Calculated properties

## 4H-SiC (P63mc), Cu on C's site, on the 2a site with 4 Si neighbours at a mean 1.89 Å
r2SCAN results
net atomic charge of Cu from Bader analysis, defect charge state +3: -0.37 e
net atomic charge of Cu from Bader analysis, defect charge state +2: -0.88 e
net atomic charge of Cu from Bader analysis, defect charge state -2: -2.07 e

## Al3YN4 (Cm), Cu_Al, an ordered alloy, on the 2a site with 4 N neighbours at a mean 1.96 Å
r2SCAN results
remark: this charge state isn't settled
net atomic charge of Cu from Bader analysis, defect charge state 0: 0.84 e

## zinc-blende InSb (F-43m), Cu on In's site
r²SCAN+rVV10 results
net atomic charge of Cu from Bader analysis, defect charge state -1: 0.01 e
net atomic charge of Cu from Bader analysis, defect charge state -2: 0.00 e

## (001)-oriented CuCl2 surface, top Cu atom (originally bonded to 4 Cl) carrying 2 THF, 1.67 nm² cell
r²SCAN+rVV10 results
remark: a lower magnetic state may exist; a state may be metastable
Bader charge of the Cu atom: 1.11 e
Σq_Bader over the ligands: 0.20 e
outward displacement Δz of the copper atom: 2.35 Å
smallest bond length linking the copper atom to the surface: 2.27 Å
remaining back-bond count of the Cu atom to the surface: 3